Co2Ni3Pt3Al4 [Pm], at 5 GPa | v2-sregTM | net magnetic moment μ: 0.27 μ_B/atom
TiW3C2N2 [P3m1], on the lattice of CrW3C2N2 | HSE06 | net magnetic moment μ: 0.10 μ_B/atom
trigonal Mo2IrO6 [P-3m1, no. 164], pressure: 5 GPa | SCAN (remark: not the ground state) | net magnetic moment μ: 0.44 μ_B/atom
tetragonal CrCo2Ge [P4/mmm, no. 123] | PBEsol+SOC | net magnetic moment μ: 1.00 μ_B/atom
Np2Te5 [P42/nmc], +0.5% uniaxial strain along [110] | r2SCAN | net magnetic moment μ: 0.99 μ_B/atom
tetragonal FrMnAs [P4/nmm, no. 129] | PBEsol | net magnetic moment μ: 0.00 μ_B/atom
tetragonal Ti2Fe2Ir2SnAl [P-4m2, no. 115] | HISS | net magnetic moment μ: 0.12 μ_B/atom
tetragonal Pt4NiAg [P4/mmm, no. 123], alternating spin-up and spin-down (110) planes | PBEsol | net magnetic moment μ: 0.00 μ_B/atom
orthorhombic TiNb2WSe8 [Pmm2, no. 25] | rVV10 (remark: doubtful) | net magnetic moment μ: 0.09 μ_B/atom
tetragonal Y3Fe2Au [P4/mmm, no. 123] | HSE06 | net magnetic moment μ: 1.07 μ_B/atom
wolframite-type nickel(II) molybdate, pressure: 10 GPa | r2SCAN | net magnetic moment μ: 0.33 μ_B/atom
tetragonal Fe3Co4Si [I4/mmm, no. 139] | LDA | net magnetic moment μ: 1.66 μ_B/atom